PBEsol ΔSCF on r²SCAN+rVV10 geometries predicts that an O atom (in CO; bonded to C; one of 2 alike) of the adsorbed product of the step Co(C5H5)(CO)* → Co(C5H5)* + CO* (earlier: CoCp(CO)2 dissociates at its bond to CO) on bare Pt(111) (coverage 0.94 per nm²) (remark: its lab check passed, but had no case like this; the program warned about the relaxation's electronic state; the product may have lower forms) has an O 1s core-level binding energy (CLBE, Fermi-level reference, aligned to one measured peak) of 530.51 eV.
HSE06 ΔSCF on r²SCAN+rVV10 geometries predicts that an O atom (in C2H3O2, which has no bond to the surface; bonded to C; accepting 2 H bonds from N; one of 2 alike) of reacted acetic acid (split into C2H3O2 (with no bond to the surface) and H (on N)) on GaN(10-10) surface with every topmost Ga capped by one NH2 and every topmost N by one H (1.01 nm⁻² coverage) (remark: its lab check passed, but had no case like this; other products may be lower) has an O 1s core-level binding energy (CLBE, from the surface's pre-adsorption vacuum level, aligned to one measured peak) of 534.90 eV.
HSE06 ΔSCF on r²SCAN+rVV10 geometries predicts that an O atom (in C8H24GeO2SbSi2; bonded to C and Ge; accepting an H bond from O; one of 2 alike) of the adsorbed product of the step O-Ge(OMe)3* + Sb(SiMe3)3 → O-Ge(OMe)2(Sb(SiMe3)2)* + SiMe3(OMe) (earlier: Ge(OMe)4 binds at O-H and loses OMe as MeOH) on α-cristobalite SiO2(101) surface with 4.9 single silanol groups per nm² (0.61 nm⁻² coverage) (remark: its lab check passed, but had no case like this; the product may have lower forms; less sure, as electrons probably drifted into a level that the hole pulls down) has an O 1s core-level binding energy (CLBE, from the surface's pre-adsorption vacuum level, aligned to one measured peak) of 537.58 eV and a XPS chemical shift of O 1s from the substrate component of -0.37 eV.
HSE06 ΔSCF on r²SCAN+rVV10 geometries gives a surface O atom (bonded to H and Hf, and to Mg of the adsorbate; 0.2 Å below the adsorbate-free surface's top heavy atom) beside the adsorbed product of the step O-H* + MgCp2 → O-Mg(C5H5)* + CpH on hydroxyl-terminated monoclinic HfO2 (-111) (terminal OH: 2.3 nm⁻², bridging OH: 2.3 nm⁻², H2O: 2.3 nm⁻²) (0.76 nm⁻² coverage) (remark: its lab check passed, but had no case like this; the product may have lower forms) an O 1s core-level binding energy (CLBE, from the surface's pre-adsorption vacuum level, aligned to one measured peak) of 536.22 eV and a XPS chemical shift of O 1s from the substrate component of 1.50 eV.
r²SCAN ΔSCF on r²SCAN+rVV10 geometries predicts that a surface O atom (bonded to H and 2 Al, and to Al of the adsorbate; donating 2 H bonds to O; 0.1 Å above the adsorbate-free surface's top heavy atom) beside the adsorbed product of the step O-AlEt2* + O3 → O-AlEt(CH2CH2-OOOH)* (earlier: AlEt3 monomer binds at O-H and loses Et as C2H6) on hydroxylated α-Al2O3(0001), with 15.3 bridging OH per nm² (coverage 0.73 per nm²) (remark: its lab check passed, but had no case like this; the product may have lower forms) has an O 1s core-level binding energy (CLBE, from the surface's pre-adsorption vacuum level, aligned to one measured peak) of 535.88 eV, a XPS chemical shift of O 1s from the substrate component of 1.64 eV, an initial-state contribution to the O 1s core-level shift relative to the substrate peak of 1.16 eV and a final-state contribution to the O 1s core-level shift relative to the substrate peak of 0.48 eV.
r²SCAN ΔSCF on r²SCAN+rVV10 geometries gives a surface O atom (bonded to Ge, and to Hf of the adsorbate; 0.1 Å above the adsorbate-free surface's top heavy atom) beside reacted Hf(NMe2)4 (turned into C8H26HfN4O (with H2O from the slab, on Ge and O)) on Ge(100)-2×1 surface saturated with H–Ge–Ge–OH dimers, all oriented the same way within a row (0.78 nm⁻² coverage) (remark: its lab check passed, but had no case like this; other products may be lower) an O 1s core-level binding energy (CLBE, from the surface's pre-adsorption vacuum level, aligned to one measured peak) of 533.95 eV.
r²SCAN ΔSCF on r²SCAN+rVV10 geometries predicts that an O atom (bonded to H and C, and to 2 Mo of the surface) of intact adsorbed tBuOH on bare Mo(110) (coverage 0.89 per nm²) (remark: its lab check passed, but had no case like this) has an O 1s core-level binding energy (CLBE, Fermi-level reference, aligned to one measured peak) of 533.41 eV.
PBEsol ΔSCF on r²SCAN+rVV10 geometries predicts that a surface O atom (bonded to H, and to Si of the adsorbate; 1.9 Å above the adsorbate-free surface's top heavy atom) beside reacted SiH3(NMe2) (split into C2H7NSi (on Ir and O), H (on Ir) and OH (with O from the slab, with no bond to the surface)) on Ir(111) slab with a p(2×2) array of O adatoms in threefold fcc positions (¼ monolayer) (0.98 nm⁻² coverage) (remark: its lab check passed, but had no case like this; other products may be lower) has an O 1s core-level binding energy (CLBE, Fermi-level reference, aligned to one measured peak) of 531.29 eV.
r²SCAN ΔSCF on r²SCAN+rVV10 geometries predicts that a surface O atom (bonded to Ga, and to Si of the adsorbate; 0.3 Å above the adsorbate-free surface's top heavy atom) beside reacted SiHCl3 (split into Cl2HSi (on Ga and O) and Cl (on Ga)) on bare β-Ga2O3(010) (coverage 0.73 per nm²) (remark: its lab check passed, but had no case like this; the surface is metastable, as it has a lower form; other products may be lower) has an O 1s core-level binding energy (CLBE, from the surface's pre-adsorption vacuum level, aligned to one measured peak) of 538.00 eV, a XPS chemical shift of O 1s from the substrate component of 1.66 eV, an initial-state contribution to the O 1s core-level shift relative to the substrate peak of 1.32 eV and a final-state contribution to the O 1s core-level shift relative to the substrate peak of 0.34 eV.
r²SCAN ΔSCF predicts that an O atom (bonded to 2 Si at 1.65 Å with an angle of 123°; 2.9 Å from the defect's centre; 3.3 Å into the amorphous SiO2 from the electrode's outer plane) at C on O's site (1.4 Å outside the electrode's outer plane) in a stack of metal-insulator-metal stack (amorphous SiO2, Mo(110) electrodes, O excess of 1.8 atoms/nm²) (remark: atoms' shifts narrowly missed their lab check; one small model of the interface; the stack has a lower, rebuilt form; the oxide's binding energies are probably too high) has an O 1s XPS peak position in binding energy (EF = 0, calibrated to one measured peak) of 531.63 eV.
r²SCAN ΔSCF on r²SCAN+rVV10 geometries gives an O atom (bonded to Mo, and to Ti of the surface) of intact adsorbed MoOCl4 on TiN(100) (clean surface) (0.86 nm⁻² coverage) (remark: its lab check passed, but had no case like this; partly dissociated, with a bond stretched by over 18%; may be in another magnetic state; may include a change of magnetic state) an O 1s core-level binding energy (CLBE, Fermi-level reference, aligned to one measured peak) of 529.00 eV.
HSE06 ΔSCF on r²SCAN+rVV10 geometries gives an O atom (bonded to N) of intact adsorbed N2O on clean anatase TiO2(101) surface (0.86 nm⁻² coverage) (remark: less sure, as electrons probably drifted into a level that the hole pulls down) an O 1s core-level binding energy (CLBE, from the surface's pre-adsorption vacuum level, aligned to one measured peak) of 540.80 eV and a XPS chemical shift of O 1s from the substrate component of 5.16 eV.
HSE06 ΔSCF on r²SCAN+rVV10 geometries predicts that a surface O atom (bonded to 2 Zr; accepting an H bond from N; 0.4 Å below the adsorbate-free surface's top heavy atom) beside reacted Hf(NEt2)4 (turned into C16H41HfN4 (with H from the slab, on O)) on hydroxyl-covered monoclinic ZrO2(-111) with a bridging OH density of 4.5 × 10¹⁴ cm⁻² (0.56 nm⁻² coverage) (remark: its lab check passed, but had no case like this; other products may be lower) has an O 1s core-level binding energy (CLBE, from the surface's pre-adsorption vacuum level, aligned to one measured peak) of 533.52 eV and a XPS chemical shift of O 1s from the substrate component of -1.12 eV.
PBEsol ΔSCF on r²SCAN geometries predicts that an O atom (bonded to 2 Hf at 2.02 to 2.05 Å and 1 Y at 2.27 Å; bonded to the added Y; 4.8 Å into the monoclinic HfO2(001) from the electrode's outer plane) at Y on Hf's site (2.9 Å into the monoclinic HfO2(001) from the electrode's outer plane) in a stack of Ti3AlC(001)/m-HfO2(001)/Ti3AlC(001) MIM structure (remark: atoms' shifts narrowly missed their lab check; one small model of the interface; the stack's own moments are left out; the oxide's binding energies are probably too high) has an O 1s XPS peak position in binding energy (EF = 0, calibrated to one measured peak) of 531.23 eV.
r²SCAN ΔSCF on r²SCAN+rVV10 geometries predicts that a surface O atom (bonded to 4 La; 3.4 Å below the adsorbate-free surface's top heavy atom) beside reacted ClF3 (split into ClF2 (on La) and F (on La)) on hydroxylated hexagonal La2O3(0001), with 10.0 OH per nm² (coverage 0.83 per nm²) (remark: its lab check passed, but had no case like this; one of several forms of this termination; the surface is metastable, as it has a lower form; other products may be lower; a little less sure, as it converged slowly) has an O 1s core-level binding energy (CLBE, from the surface's pre-adsorption vacuum level, aligned to one measured peak) of 531.80 eV.
HSE06 ΔSCF on r²SCAN+rVV10 geometries predicts that an O atom (in C4H10AlO; bonded to C and Al) of reacted AlMe2(OiPr) (split into C4H10AlClO (with Cl from the slab, with no bond to the surface) and CH3 (on Ge)) on (2×1)-reconstructed Si0.5Ge0.5(100) with each dimer atom capped by a single Cl (0.82 nm⁻² coverage) (remark: its lab check passed, but had no case like this; one random arrangement of the alloy; other products may be lower) has an O 1s core-level binding energy (CLBE, from the surface's pre-adsorption vacuum level, aligned to one measured peak) of 536.29 eV.
PBEsol ΔSCF on r²SCAN+rVV10 geometries gives a surface O atom (bonded to 4 Mg, and to Sn of the adsorbate; 0.4 Å above the adsorbate-free surface's top heavy atom) beside intact adsorbed Sn(NMe2)4 on MgO(100) (clean surface) (0.71 nm⁻² coverage) (remark: its lab check passed, but had no case like this) an O 1s core-level binding energy (CLBE, from the surface's pre-adsorption vacuum level, aligned to one measured peak) of 534.23 eV and a XPS chemical shift of O 1s from the substrate component of 0.19 eV.
RPBE ΔSCF on r²SCAN+rVV10 geometries predicts that an O atom (bonded to C and Si) of intact adsorbed (3-aminopropyl)triethoxysilane on bare Ru(0001) (coverage 0.63 per nm²) (remark: its lab check passed, but had no case like this; the hole is probably overscreened in this small cell; a charge-transfer final state, so the main line may lie higher) has an O 1s core-level binding energy (CLBE, Fermi-level reference, aligned to one measured peak) of 533.24 eV.
RPBE ΔSCF on r²SCAN+rVV10 geometries gives an O atom (bonded to 3 W of the surface) of reacted SOCl2 (split into S (on W), O (on W) and 2 × Cl (on W)) on bare W(110) (coverage 0.88 per nm²) (remark: its lab check passed, but had no case like this; other products may be lower) an O 1s core-level binding energy (CLBE, Fermi-level reference, aligned to one measured peak) of 530.59 eV.
HSE06 ΔSCF on r²SCAN+rVV10 geometries predicts that an O atom (in C2H3O2; bonded to C, and to Si of the surface; one of 2 alike) of reacted acetic acid (split into C2H3O2 (on C and Si) and H (on C)) on clean 4H-SiC(11-20) surface (0.93 nm⁻² coverage) (remark: other products may be lower) has an O 1s core-level binding energy (CLBE, from the surface's pre-adsorption vacuum level, aligned to one measured peak) of 536.54 eV.
PBEsol ΔSCF on r²SCAN+rVV10 geometries predicts that a surface O atom (bonded to 4 Zn; 1.7 Å below the adsorbate-free surface's top heavy atom) beside reacted B2H6 (rearranged) on fluorinated wurtzite ZnO(10-10) with 11.9 F per nm² (0.75 nm⁻² coverage) (remark: its lab check passed, but had no case like this; the surface is metastable, as it has a lower form; other products may be lower) has an O 1s core-level binding energy (CLBE, from the surface's pre-adsorption vacuum level, aligned to one measured peak) of 537.16 eV and a XPS chemical shift of O 1s from the substrate component of -0.03 eV.
LAK ΔSCF on r²SCAN geometries predicts that an O atom (bonded to 2 Hf at 1.99 to 2.21 Å and 2 Zr at 2.12 to 2.65 Å; 2.7 Å from the defect's centre; 4.0 Å into the orthorhombic Hf0.5Zr0.5O2 from the electrode's outer plane that the polarization points towards) at H on O's site (1.9 Å into the orthorhombic Hf0.5Zr0.5O2 from the electrode's outer plane that the polarization points towards) in a stack of o-phase Hf0.5Zr0.5O2 MIM stack (TiN(111) electrodes, O excess of 5.6 atoms nm⁻²) (remark: atoms' shifts narrowly missed their lab check; one small model of the interface; the oxide has a head-to-head domain wall; the oxide's binding energies are probably too high) has an O 1s XPS peak position in binding energy (EF = 0, calibrated to one measured peak) of 531.24 eV.
RPBE ΔSCF on r²SCAN+rVV10 geometries predicts that an O atom (in NO2; bonded to N, and to Cu of the surface; one of 2 alike) of reacted HNO3 (split into NO2 (on Cu) and OH (on Cu)) on clean Cu(111) (1.14 nm⁻² coverage) (remark: other products may be lower) has an O 1s core-level binding energy (CLBE, Fermi-level reference, aligned to one measured peak) of 531.54 eV.
PBEsol ΔSCF on r²SCAN+rVV10 geometries gives a surface O atom (bonded to H and Si, and to In of the adsorbate; donating an H bond to O; 0.1 Å below the adsorbate-free surface's top heavy atom) beside intact adsorbed InCl3 on Si(100)-(2×1), with one OH and one H on each dimer, and every OH on the same side of the row (coverage 0.85 per nm²) (remark: its lab check passed, but had no case like this; the surface is metastable, as it has a lower form) an O 1s core-level binding energy (CLBE, from the surface's pre-adsorption vacuum level, aligned to one measured peak) of 537.22 eV.